Computed values

- baddeleyite (ZrO₂), H in an interstitial position neighboring Y at the Zr position, charge -1, spin 1/2, about C1 symmetry, nucleus: Y with 7 O at 2.16 to 2.36 Å, part of the defect, 4.25 Å from the atom with the most spin: HSE (remark: hardly checked against measurements for such a metal; this charge is never the stable one; the isotropic part lacks core polarization) ⁸⁹Y HFC principal value (smallest in magnitude) -0.02 MHz, ⁸⁹Y principal hyperfine coupling constant (intermediate in magnitude) -0.03 MHz, ⁸⁹Y HFC principal value (largest in magnitude) -0.12 MHz
- ZrSi2 (Cmcm), interstitial Cu: PBEsol on r2SCAN geometries (remark: not checked against measurements) heat of solution of Cu from bulk copper 0.63 eV
- OH-terminated α-cristobalite SiO₂(101) with 4.9 OH nm⁻² as single silanols, reaction O-GaMe2* + AcOH → O-GaMe(OAc)* + CH4 (co-reactant's ligand exchange; following O-H* + GaMe3 → O-GaMe2* + CH4; the grafted Ga is bonded to one O and one OH of the surface), computational cell spanning 1.63 nm^2: rev-vdW-DF2//r2SCAN+rVV10 (remark: not checked against measurements) reaction energy from separated reactants to separated products -1.25 eV, reaction energy ΔE at the best site sampled, with reactants and products at infinite separation -1.49 eV, pre-desorption reaction energy E_rxn (vs. separated reactants) -1.06 eV
- bixbyite In2O3 (Ia-3), Ga on In's site next to N on O's site, charge +2, spin 1/2, on the In site with 6 O at a mean 2.19 Å, about C1 symmetry, nucleus: In with 6 O at 2.10 to 2.26 Å, 3.15 Å from the atom with the most spin: HSE (remark: the isotropic part lacks core polarization) ¹¹⁵In hyperfine A-tensor eigenvalue with the smallest absolute value 42.7 MHz, principal ¹¹⁵In hyperfine coupling constant of intermediate magnitude 43.0 MHz, largest-magnitude principal value of the ¹¹⁵In hyperfine tensor 57.9 MHz
- amorphous In-Ga-Zn-O (In:Ga:Zn = 1:2:1), O atom (of a hydroxyl; neighbours Ga at 1.93 Å (which has 5 O), Ga at 1.94 Å (4 O); H at 0.970 Å; 0.97 Å from the defect) at interstitial H (charge +1; as a hydroxyl; nearest metals Ga at 2.5 Å, Ga at 2.5 Å, Zn at 2.9 Å, In at 3.0 Å and In at 3.9 Å), spectrum broadened by 1 eV, photon energies calibrated using the experimental ZnO peak: r2SCAN with half a core hole (remark: such values missed their lab check; a learned potential made the glass) rising-edge energy at 0.25 Mb in the O K-edge absorption spectrum 534.66 eV, normalized first moment of the O K-edge XAS spectrum over 528–548 eV 540.26 eV, O K-edge XANES peak energy (peak 1 of 2) 536.5 eV, O K-edge absorption peak energy (2nd of 2 peaks) 539.5 eV
- vacancy-compensated Pr-doped Pca2₁ HfO₂, Pr on 12.5% of cation sites and vacancies on 3.12% of O sites, cell relaxed to zero stress, single Hf₂₈Pr₄O₆₂ SQS, all units switched together through Pbcm, oxygen penetrating the cation planes: HSE06 on r2SCAN+rVV10 geometries (remark: the polar phase is strongly distorted; includes an atom's hop to another site; 4f levels left out) calculated E_g (at the transition state) 4.66 eV
- dissociation of adsorbed cyclo[C(CH₂CH₃)(SiI₂)CHCHCHCH] into cyclo[C(CH₂CH₃)(SiI)CHCHCHCH]* and I* on Co/Si-terminated CoSi₂(110): r2SCAN+rVV10//rev-vdW-DF2 (remark: not checked against measurements) surface reaction energy ΔE, each adsorbate in its own cell -0.25 eV
- F interstitial at the (101) twin boundary of MnP-type NiSi, solute coverage 0.99 atoms/nm²: r²SCAN (remark: a lower structure may exist) minimum F-Ni internuclear distance 2.28 Å, expansion normal to the boundary relative to the clean boundary 0.09 Å
- amorphous In-Ga-Zn oxide (In:Ga:Zn = 2:3:1), O atom (bonded to 1 In, 1 Ga and 2 Zn at 1.89 to 2.38 Å), defect-free, quenched sample 5: r²SCAN (remark: such values missed their lab check; a learned potential made the glass) ¹⁷O NMR quadrupolar coupling parameter C_Q 2.56 MHz, EFG asymmetry parameter η 0.79
- amorphous HfO₂ bearing 6.7 fluorine atoms per square nanometer, surface Hf atom (bonded to 5 O and F, and to Cl of the adsorbate; 3.3 Å below the adsorbate-free surface's top heavy atom) beside intact adsorbed BCl3, coverage = 0.84/nm2: r2SCAN on r2SCAN+rVV10 geometries (remark: one small patch, and a learned potential made the glass; the surface is metastable, as it has a lower form) Bader atomic charge q(Hf) in the electronic ground state 2.63 e, QTAIM charge of Hf in the presence of the core hole, including the hole's charge 2.75 e
- atomic I on Cp-precovered Rh(111) (1.9 Cp/nm²), periodic surface cell of 1.57 square nanometres: optB88-vdW//rev-vdW-DF2 (remark: the same calculation in rev-vdW-DF2 missed its lab check on clean surfaces; the clean surface's cell may differ in width) E_ads − E_ads(clean surface), positive if weaker 0.03 eV
- the product complex of the gas-phase ligand exchange Sc(MeCp)3 + AlCl3 → Sc(MeCp)2Cl + Al(MeCp)Cl2, singlet: PBE0-D3(BJ)//ωB97X-D3(BJ) (remark: not checked against measurements) 298 K enthalpy referenced to the isolated reactants -189.9 kJ/mol
- cubic CeO₂, Pt at the Ce position: DD-RSH-CAM (remark: spin-orbit coupling matters here, and is left out; less sure for a partly filled d or f shell; r2SCAN misplaces the host's 4f levels; an unsure finite-size correction) (6+/2+) charge transition level above the VBM 1.61 eV, (6+/2+) charge transition level below the CBM 3.53 eV
- zinc telluride (ZnTe), Ge at the Zn position, most stable configuration of each charge state: DD-r2SCAN (remark: not checked against measurements) (2+/1+) charge transition level above the VBM 0.56 eV, shift per unit pressure of the (+2/+1) defect level measured from the valence band edge, E_T − E_V -3 meV/GPa, pressure dependence of the (+2/+1) level depth below E_C, d(E_C − E_T)/dP 108 meV/GPa
- P at the coincidence boundary between Ru (0001) and WC-prototype TaN (0001) terminated by N, 1 solute per 1.01 nm², 16:13 surface unit cell match, twist angle 13.9°, TaN strain 2.2% and 2.2%: GGA-PBEsol (remark: the same calculation in r2SCAN missed its lab check; an idealized interface, with no sites tried inside the TaN; the fracture surfaces are metastable) Rice-Wang change in work of separation per solute atom, solute on the Ru fracture surface (negative if embrittling) -1.57 eV
- dissociation of adsorbed Ir(CH₂CHCH₂)₃ into adsorbed Ir(CH₂CHCH₂)₂(CH₂CCH₂) and H on NH-precovered Ir(211) (7.7 NH per nm²), periodic surface cell of 1.82 square nanometres: r2SCAN+rVV10//rev-vdW-DF2 (remark: the same calculation in rev-vdW-DF2 missed its lab check on clean surfaces' barriers) E_a from the adsorbed reactant 0.80 eV, E_TS − E(gas-phase reactant) -1.80 eV, ΔE_TS relative to the clean surface (gas-phase reference for both) 3.33 eV
- hafnium nitride (HfN) (Fm-3m), Ca at the Hf position: optB86b-vdW on r2SCAN geometries (remark: not checked against measurements) Ca impurity formation energy, referenced to bulk Ca and bulk Hf 0.38 eV
- aqueous cleavage of the Si-Si bond of Si(OH)F-Si on an edge of a ten-atom cage cut from silicon and capped with H, as on a (100) face (a cluster model of silicon) by acid hydrolysis with H3O⁺, 3 added explicit waters, c(etchant) = 1 mol/L, along the associative path: LC-ωPBE-D3(BJ)/SMD//B3LYP-D4 (remark: this method missed its lab check; the change with temperature is unreliable; probably too high, as the hydronium must stay beside the bond) log10 of the reaction rate per bond in 1/s from the Eyring equation at 80 °C with 1 M etchant -9.8, log10 of the reaction rate per bond in 1/s from the Eyring equation at 160 °C with 1 M etchant -7.7
- amorphous Al2O3 on amorphous In3GaZn2O8, Al atom (bonded to 3 O at 1.76 to 1.86 Å and 1 Al at 2.77 Å; 1.5 Å from the defect's centre; 2.0 Å into the amorphous Al2O3 from the interface) at an O vacancy (charge 0; 2.1 Å into the amorphous Al2O3 from the interface) in a stack: r2SCAN ΔSCF on HSE06 geometries (remark: atoms' shifts narrowly missed their lab check; one small model of the interface; the frozen core made Al's shifts 12% off in test molecules) Al 2p core-level shift (CLS) referenced to the same atom in the defect-free cell -0.34 eV
- gas-phase reaction SnCpMe3 → SnCpMe2 + Me: a collision-limit estimate on r2SCAN-D4//PBE0-D3(BJ) (remark: not checked against measurements) upper-bound log10 k(p→∞) at 400 °C, with k in s⁻¹ -1.1
- α-Al₂O₃, Pd at the Al position, charge -2, spin 1/2, about C1 symmetry, nucleus: O with 3 Al at 1.80 to 1.92 Å and 1 Pd at 2.30 Å, 2.3 Å from the atom with the most spin: HSE smallest-magnitude principal value of the ¹⁷O hyperfine tensor -39.1 MHz, ¹⁷O principal hyperfine coupling constant (middle by magnitude) -39.2 MHz, largest-magnitude principal value of the ¹⁷O hyperfine tensor -69.6 MHz, A_iso^core(¹⁷O) 7.45 MHz
- Si₄O₅N₂-on-silicon system with (001) substrate orientation, Si dangling bond (backed by two N and one O) with B in place of the Si (charge 0; 4.0 Å into the amorphous Si4O5N2 from the interface; nearest its centre are B at 0.0 Å, O at 1.4 Å and N at 1.5 Å) in a stack: PBEsol on HSE06 geometries (remark: atoms' shifts narrowly missed their lab check; one small model of the interface) defect-induced O 1s core-level binding-energy shift without final-state effects, for an individual atom 1.4 Å from the defect centre 0.03 eV, initial-state N 1s BE shift due to the defect for the atom with the lower of 2 distinct values 1.5 Å from its center 0.04 eV, defect-induced N 1s XPS binding energy shift in the initial-state approximation for the one atom of the higher-valued of 2 types located 1.5 Å from the center of the defect 0.14 eV, defect-induced Si 2p core-level binding-energy shift without final-state effects, for an individual atom 2.2 Å from the defect centre -0.05 eV, defect-induced Si 2p core-level binding-energy shift without final-state effects, for an individual atom 2.9 Å from the defect centre 0.19 eV, defect-induced Si 2p core-level binding-energy shift without final-state effects, for an individual atom 3.0 Å from the defect centre 0.02 eV
- magnesium zinc selenide (MgZn₃Se₄) (P-43m), C at the Zn position, ordered alloy: HSE (remark: a charge may not be stable; a further charge may be stable) minimum stable charge q_min -3 e
- InAlP₂, P-4m2 phase, with 1.56% of P replaced by Si (3.4 × 10^20 cm^-3), periodically doped ordered alloy, neutral impurities, r2SCAN cell parameters from before doping, excluding SOC: LAK on r2SCAN geometries (remark: not checked against measurements) magnetic moment per dopant atom 1 μ_B, magnetic moment of the silicon atom 0.15 μ_B, magnetization on the sites adjacent to Si 0.14 μ_B
- indium phosphide (InP), H in an interstitial position neighboring B at the In position, charge -1, C3v symmetry, further mode above the host's phonon bands: the only one calculated, largest on a P with 3 In as neighbours: r²SCAN (remark: the defect has a further local mode, which wasn't calculated) vibrational frequency in the harmonic approximation 393 cm^-1
- AuAl intermetallic (P2₁/m), N at a vacancy of Au near Au on Al's site, replacing one 2e Al atom whose nearest neighbor is Au at 2.59 Å, cell with β = 92°: PBEsol + defect scattering theory (remark: not checked against measurements; may depend on the cell's size; probably only metastable against splitting into two defects) isotropic average of the dilute-limit defect resistivity per at.% 32.0 μΩ cm per at.%
- surface reaction Cu(CH₃N(CH₃)CH₂C(CH₃)O)(ad) → Cu(ad) + CH₃N(CH₃)CH₂C(CH₃)O(ad) on Al/Cu-terminated η2-CuAl (001) in the b < c < a axis convention: RPBE//rev-vdW-DF2 (remark: the saddle has no imaginary mode on a rigid slab) E_a from the adsorbed reactant 0.66 eV
- α-Ga2O3 (R-3c) with Ce on 1.56% of the Ga sites (6.5×10²⁰ cm⁻³), periodic array of neutral dopants, at the undoped r2SCAN lattice, no spin-orbit coupling: LAK on r2SCAN geometries (remark: not checked against measurements; dopant states pin the Fermi level, so the carrier count is an estimate) VBM shift upon doping, with host-core alignment -0.015 eV, valence-band-edge spectral weight after doping 91 %, Ce-projected weight of the valence-band edge 0.3 %, spin splitting at the top of the valence band (E_minority − E_majority) 0.001 eV, shift of the conduction band minimum on doping, referenced to the host atomic cores 0.069 eV, remaining spectral weight at the bottom of the conduction band 95 %
- amorphous In-Ga-Zn-O (In:Ga:Zn = 1:1:4), O atom (bonded to 1 In and 2 Zn; 3.53 Å from the defect) at an O vacancy (charge +2; the missing O was bonded to 1 In and 2 Zn; nearest metals Zn at 1.9 Å, Zn at 2.2 Å, Zn at 2.6 Å, In at 3.0 Å and In at 3.4 Å): LAK on r2SCAN geometries (remark: such values missed their lab check; a learned potential made the glass) ¹⁷O NMR quadrupolar coupling parameter C_Q 4.36 MHz
- added Sb atom in a-MoN, largest interstitial voids as initial sites, relaxed, arithmetic mean over sites: RPBE on r2SCAN geometries (remark: not checked against measurements; a learned potential made the glass; an estimate, as the glass settled further at some sites) heat of solution relative to bulk Sb 2.17 eV
- CF₃⁺ formation by elimination of neutral Co(CO)₄ from gas-phase Co(CF₃)(CO)₄⁺: ωB97M-V//ωB97X-D3(BJ) (remark: not checked against measurements; the double hybrid and the other functionals disagree) 0 K dissociation energy 3.20 eV
- amorphous Ga-Zn-O with Ga:Zn = 1:1, O atom (bonded to 2 Ga and 1 Zn; 3.90 Å from the defect) at interstitial H (charge -1; as H on metal; nearest metals Zn at 1.7 Å, Zn at 1.7 Å, Zn at 2.8 Å, Zn at 3.1 Å and Ga at 3.2 Å): r²SCAN (remark: not checked against measurements; a learned potential made the glass; usually not the lowest form at this charge; without the cell's charged background, about 0.2 eV higher per unit of positive charge; with the core hole its sign may differ) initial-state ΔBE(O 1s) vs. the O mean in the defect-free film 0.20 eV, initial-state ΔBE(O 1s) vs. the same atom without the defect -0.01 eV